DFT results

trigonal CsInI2(10-10) surface (space group P-3m1), 13.4 Å slab by DFT (PBE) → specific surface energy 0.1 J/m^2
monoclinic Zr2TiN3 (space group P2/m), neutral C interstitial defect, calculated in a cell of 24 atoms by DFT (r2SCAN) → maximum atomic displacement in the host lattice 0.743 Å
rhombohedral AgHf2N3 (space group R-3m) by DFT (PBEsol) → ΔH_f -1.3 eV per atom
rhombohedral ordered Si0.5Ge2.5N4 (space group R-3m) by revPBE+D3 → conduction-band effective mass 0.32 m_0
orthorhombic ordered Hf0.5Ti0.5C (space group Pmmn), Mn on the Ti site, sublattice concentration 1/8 by PET-OMat-S (machine-learned potential) → substitution energy 2.9 eV
PtBiSb (space group R3), Pb substituting for Sb (site 2 of 2), 1 in 8 by DFT (PBEsol) → lattice parameter a 9.368 Å, lattice parameter c 11.38 Å, average nearest-neighbor distance at the 4-coordinate dopant site 2.801 Å, per-atom volume change ΔV/V_0 0.683 %
wurtzite aluminum nitride (space group P63mc), neutral H interstitial defect, supercell size: 36 atoms, chemical potential limit: Al-rich by DFT (r2SCAN) → E_form 3.0 eV
TiTaRu2 (space group P4/mmm), (110) surface, 8.8 Å film by LDA (VWN) (remark: doubtful: it includes the strain energy of another functional's geometry) → specific surface energy 2.7 J/m^2
rhombohedral MnBi2Se2Te2 (space group R-3m), 2D sheet, 2 monolayers by hybrid DFT (HSE06) → magnetic moment per atom 0.7 μ_B/atom
L12 AlCu3 by DFT (LDA) → near-Fermi-level density of states (DOS, window half-width ≈ 0.2 eV) 0.303 states/eV per atom, average v_F 10.53 10⁵ m/s
face-centered cubic cobalt(110) surface, 5.0 Å slab by DFT (r2SCAN) (remark: doubtful: it includes the strain energy of another functional's geometry) → specific surface energy 2.7 J/m^2 [measured: Co (Fm-3m): mean surface energy 1.95 J/m² (solid at melting point)]
monoclinic Sn2Ge2Se2STe (space group Pm) by rev-vdW-DF2 → density 5.574 g/cm3, mean nearest-neighbor separation 2.653 Å, lattice parameter a 4.640 Å, lattice constant b 4.027 Å, lattice parameter c 11.17 Å, β angle of the conventional unit cell 90.42 °